First-principles data

With r2SCAN-L, we obtain for Cs2RbWF6 [Fm-3m] a formation energy per atom of -2.47 eV/atom.